DFT results

Crystal & Symmetry & Functional & Result & measured \\
\hline
C$_6$H$_{12}$N$_6$O$_{10}$Zn & P-1, no. 2 & r2SCAN+rVV10 shifted to the HSE06 gap & static refractive index n(0) 1.71; clamped-ion dielectric permittivity ε(∞) 2.94; index of refraction n for 589 nm light 1.75; zero-frequency electronic birefringence Δn(0) 0.317; birefringence at 589 nm 0.349; constringence 28 & - \\
Au$_2$AgTlF$_8$ & I-4, no. 82 & r2SCAN shifted to the HSE06 gap & static refractive index n(0) 1.94; clamped-ion dielectric permittivity ε(∞) 3.75; index of refraction n for 589 nm light 2.07; zero-frequency electronic birefringence Δn(0) 0.392; birefringence at 589 nm 0.534; constringence 6.6 & - \\
C$_{14}$H$_{11}$NO & P2$_1$, no. 4 & r2SCAN+rVV10 shifted to the HSE06 gap & static refractive index n(0) 1.83; clamped-ion dielectric permittivity ε(∞) 3.34; index of refraction n for 589 nm light 1.90; zero-frequency electronic birefringence Δn(0) 0.281; birefringence at 589 nm 0.359; constringence 14 & - \\
KLiF2 & P4/nmm & r2SCAN shifted to the HSE06 gap & static refractive index n(0) 1.40; clamped-ion dielectric permittivity ε(∞) 1.95; index of refraction n for 589 nm light 1.40; zero-frequency electronic birefringence Δn(0) 0.004; birefringence at 589 nm 0.004; constringence 110 & - \\
Rb3Tl(SeO4)2 & P-3m1 & r2SCAN shifted to the HSE06 gap & static refractive index n(0) 1.71; clamped-ion dielectric permittivity ε(∞) 2.92; index of refraction n for 589 nm light 1.74; zero-frequency electronic birefringence Δn(0) 0.027; birefringence at 589 nm 0.029; constringence 36 & - \\
C$_6$H$_6$N$_4$O & P2$_1$/c, no. 14 & r2SCAN+rVV10 shifted to the HSE06 gap & static refractive index n(0) 1.82; clamped-ion dielectric permittivity ε(∞) 3.31; index of refraction n for 589 nm light 1.94; zero-frequency electronic birefringence Δn(0) 0.514; birefringence at 589 nm 0.664; constringence 6.5 & - \\
FeCuSe$_2$ & P-42m, no. 111 & r2SCAN shifted to the HSE06 gap & static refractive index n(0) 3.25; clamped-ion dielectric permittivity ε(∞) 10.6; index of refraction n for 589 nm light 4.92; zero-frequency electronic birefringence Δn(0) 0.131; birefringence at 589 nm 0.399; direct absorption edge (α = 1 μm⁻¹) 1.66 eV & - \\
MgMn4O8 & C2/m & r2SCAN+U shifted to the HSE06 gap & static refractive index n(0) 2.33; clamped-ion dielectric permittivity ε(∞) 5.43; index of refraction n for 589 nm light 2.47; zero-frequency electronic birefringence Δn(0) 0.322; birefringence at 589 nm 0.382; constringence 11 & - \\
MgSe & R-3m, no. 166 & r2SCAN+rVV10 shifted to the HSE06 gap & static refractive index n(0) 1.99; clamped-ion dielectric permittivity ε(∞) 3.98; index of refraction n for 589 nm light 2.07; zero-frequency electronic birefringence Δn(0) 0.046; birefringence at 589 nm 0.047; constringence 19 & MgSe (rock salt, Fm-3m): refractive index 2.44 (at 589 nm), electronic permittivity 5.9 \\
Pt$_3$MgO$_6$ & Cmmm, no. 65 & r2SCAN shifted to the HSE06 gap & static refractive index n(0) 2.96; clamped-ion dielectric permittivity ε(∞) 8.75; index of refraction n for 589 nm light 2.85; zero-frequency electronic birefringence Δn(0) 0.475; birefringence at 589 nm 0.458; direct absorption edge (α = 1 μm⁻¹) 1.52 eV & - \\
C4H10ClNO & P-1 & r2SCAN+rVV10 shifted to the HSE06 gap & static refractive index n(0) 1.59; clamped-ion dielectric permittivity ε(∞) 2.54; index of refraction n for 589 nm light 1.61; zero-frequency electronic birefringence Δn(0) 0.029; birefringence at 589 nm 0.030; constringence 62 & - \\
KRbTeO$_3$ & P321, no. 150 & r2SCAN shifted to the HSE06 gap & static refractive index n(0) 1.72; clamped-ion dielectric permittivity ε(∞) 2.94; index of refraction n for 589 nm light 1.75; zero-frequency electronic birefringence Δn(0) 0.091; birefringence at 589 nm 0.104; constringence 29 & - \\
C23H29O4P & P1 & r2SCAN+rVV10 shifted to the HSE06 gap & static refractive index n(0) 1.66; clamped-ion dielectric permittivity ε(∞) 2.74; index of refraction n for 589 nm light 1.69; zero-frequency electronic birefringence Δn(0) 0.128; birefringence at 589 nm 0.143; constringence 32 & - \\
C$_{14}$H$_{14}$Cu$_2$I$_2$N$_4$ & C2/c, no. 15 & r2SCAN+rVV10 shifted to the HSE06 gap & static refractive index n(0) 1.98; clamped-ion dielectric permittivity ε(∞) 3.92; index of refraction n for 589 nm light 2.45; zero-frequency electronic birefringence Δn(0) 0.370; birefringence at 589 nm 0.849; direct absorption edge (α = 1 μm⁻¹) 2.11 eV & - \\
K2NbF7 & P21/c & r2SCAN shifted to the HSE06 gap & static refractive index n(0) 1.50; clamped-ion dielectric permittivity ε(∞) 2.25; index of refraction n for 589 nm light 1.51; zero-frequency electronic birefringence Δn(0) 0.007; birefringence at 589 nm 0.008; constringence 65 & refractive index 1.44 (at 589 nm, greatest principal value) \\
Rb2BaIrO5 & Immm & r2SCAN shifted to the HSE06 gap & static refractive index n(0) 2.29; clamped-ion dielectric permittivity ε(∞) 5.25; index of refraction n for 589 nm light 2.82; zero-frequency electronic birefringence Δn(0) 0.250; birefringence at 589 nm 0.937; direct absorption edge (α = 1 μm⁻¹) 2.10 eV & - \\